Ti3NbCo4Cu2 [Amm2, No. 38]
functional: PET-OMat-S (machine-learned potential)
remark: doubtful: the cell and its end members may not have kept one structure
energy of mixing ΔE_mix (reference states: Ti2Co2Cu and Nb2Co2Cu, both in space group P4/mbm): 3.710 meV/atom

TiNbCo2Cu [Pmc21, No. 26]
functional: DFT-HSE06
remark: doubtful: the cell and its end members may not have kept one structure
energy of mixing ΔE_mix (reference states: Ti2Co2Cu and Nb2Co2Cu, both in space group P4/mbm): 7.241 meV/atom